DFT results

formula  symmetry  case  functional  lowest q = 0 optical phonon frequency ν_opt (minus sign if imaginary) [cm⁻¹]
IrCoNi2Si4  Pm  -  PET-OMat-S (machine-learned potential)  123.8
Al1 P1 S4  I222  +0.8% isotropic strain within the (001) plane  r2SCAN+D3(BJ)  74.13
wurtzite CdO  -  -  PBEsol  54.41
Ge3 Pb1  P3m1  -  LDA  30.22
rock salt TiN  Fm-3m  +0.75% isotropic strain within the (001) plane  PBE  483.6
MgLi2SiS4  Pmn21  -  PBE  83.32
ordered Mg0.2Hg0.8S  I-4m2  -  r2SCAN  18.34
S2 Ta1  -  2D form  PET-OMat-S (machine-learned potential)  196.8